Computed values

Within DD-PBE0 on HSE06 geometries, a Mg_Al-Zn_Al pair in AlN (charge +1, spin 3/2, about C1 symmetry, nucleus: N with 3 Al at 1.89 to 1.92 Å and 1 Zn at 2.07 Å, 6.12 Å from the atom with the most spin) (remark: the ground state is unsure) is found to have an isotropic hyperfine parameter A_iso of ¹⁴N of 4.69 MHz, a dipolar hyperfine coupling T of ¹⁴N (A∥ = A_iso + 2T) of 8.00 MHz, a ¹⁴N nuclear quadrupole coupling constant of 4.67 MHz and an atomic spin population (Voronoi partitioning) of 0.507 electrons. A V_B-H_i pair in cubic BN (charge 0, spin 1, about C3v symmetry, nucleus: N with 3 B at 1.51 to 1.53 Å, with the most spin, mean of 3 alike) was studied in PBEsol on HSE06 geometries, where its isotropic hyperfine parameter A_iso of ¹⁴N equals 14.7 MHz, its dipolar hyperfine coupling T of ¹⁴N (A∥ = A_iso + 2T) equals 11.6 MHz, its ¹⁴N nuclear quadrupole coupling constant equals 1.07 MHz and its atomic spin population (Voronoi partitioning) equals 0.438 electrons. Within DD-PBE0 on HSE06 geometries, a F_O-P_Si pair in orthorhombic Si2N2O in No. 36 (charge +1, spin 1/2, about C1 symmetry, nucleus: N with 1 P at 1.64 Å and 2 Si at 1.76 to 1.78 Å, 1.64 Å from the atom with the most spin) is found to have an isotropic hyperfine parameter A_iso of ¹⁴N of 15.2 MHz, a dipolar hyperfine coupling T of ¹⁴N (A∥ = A_iso + 2T) of 7.75 MHz, a ¹⁴N nuclear quadrupole coupling constant of -2.64 MHz and an atomic spin population (Voronoi partitioning) of 0.133 electrons. An Ir_Si center in beta-Si3N4 in No. 176 (charge 0, spin 1/2, about Cs symmetry, nucleus: N with 3 Si at 1.72 Å, 4.41 Å from the atom with the most spin) was studied in DD-PBE0 on HSE06 geometries, where its isotropic hyperfine parameter A_iso of ¹⁴N equals 3.73 MHz, its dipolar hyperfine coupling T of ¹⁴N (A∥ = A_iso + 2T) equals 0.82 MHz, its ¹⁴N nuclear quadrupole coupling constant equals -2.24 MHz and its atomic spin population (Voronoi partitioning) equals 0.014 electrons. A W_Ga center in GaN (charge +2, spin 1/2, about Cs symmetry, nucleus: N with 1 W at 1.94 Å and 3 Ga at 2.03 Å, 1.94 Å from the atom with the most spin) was studied in DD-PBE0 on HSE06 geometries, where its isotropic hyperfine parameter A_iso of ¹⁴N equals -2.64 MHz, its dipolar hyperfine coupling T of ¹⁴N (A∥ = A_iso + 2T) equals 2.61 MHz, its ¹⁴N nuclear quadrupole coupling constant equals 0.71 MHz and its atomic spin population (Voronoi partitioning) equals 0.053 electrons. Sn on Hf's site next to interstitial N in monoclinic HfO2 in P21/c (charge 0, spin 1/2, about C1 symmetry, nucleus: N with 1 O at 1.32 Å, 1 Sn at 2.09 Å and 2 Hf at 2.25 to 2.41 Å, part of the defect and with the most spin) was studied in r2SCAN on HSE06 geometries (remark: in a test radical the isotropic part was over 25% off the all-electron value), where its isotropic hyperfine parameter A_iso of ¹⁴N equals 32.5 MHz and its dipolar hyperfine coupling T of ¹⁴N (A∥ = A_iso + 2T) equals 28.9 MHz. A N_O-W_In pair in monoclinic InGaZnO4 in No. 10 (Ga and Zn ordered in rows, charge +1, spin 1/2, on the In site with 6 O at a mean 2.19 Å and the O site with 1 Ga and 3 In at a mean 2.15 Å, about Cs symmetry, nucleus: N with 1 W at 1.80 Å, 1 Ga at 2.04 Å and 2 In at 2.37 Å, part of the defect, 1.8 Å from the atom with the most spin) was studied in HSE (remark: sensitive to the k-mesh), where its isotropic hyperfine parameter A_iso of ¹⁴N equals -3.43 MHz, its dipolar hyperfine coupling T of ¹⁴N (A∥ = A_iso + 2T) equals 1.43 MHz, its ¹⁴N nuclear quadrupole coupling constant equals -1.98 MHz, its ηQ equals 0.22, its atomic spin population (Voronoi partitioning) equals -0.036 electrons and its spin-up minus spin-down s occupation in the atom's PAW sphere equals -0.002 electrons. A N_O-N_O pair in monoclinic ZrO2 (charge +1, spin 1/2, on the O site with 3 Zr at a mean 2.09 Å and the O site with 3 Zr at a mean 2.09 Å, about C1 symmetry, nucleus: N with 1 N at 1.35 Å and 3 Zr at 2.21 to 2.22 Å, part of the defect, 1.35 Å from the atom with the most spin) was studied in r2SCAN on HSE06 geometries (remark: in a test radical the isotropic part was over 25% off the all-electron value), where its isotropic hyperfine parameter A_iso of ¹⁴N equals 10.5 MHz and its dipolar hyperfine coupling T of ¹⁴N (A∥ = A_iso + 2T) equals 13.0 MHz. A Li_Ga-N_O pair in monoclinic Ga2O3 (charge +2, spin 1/2, on the Ga site with 4 O at a mean 1.84 Å and the O site with 3 Ga at a mean 1.87 Å, about C1 symmetry, nucleus: N with 2 O at 1.33 to 1.34 Å, 1 Ga at 2.06 Å and 1 Li at 2.15 Å, part of the defect and with the most spin) was studied in PBEsol on HSE06 geometries, where its isotropic hyperfine parameter A_iso of ¹⁴N equals 26.8 MHz, its dipolar hyperfine coupling T of ¹⁴N (A∥ = A_iso + 2T) equals 29.9 MHz, its ¹⁴N nuclear quadrupole coupling constant equals 4.38 MHz and its atomic spin population (Voronoi partitioning) equals 0.498 electrons.